Simulation summary

When NaLuMg6S8 (space group P-3m1) is calculated with DFT-HSE06, the heat of formation is -1.7 eV/atom. We ran r2SCAN+rVV10 on LiRb3F4 (space group R-3c) and found that its heat of formation is -3.0 eV/atom.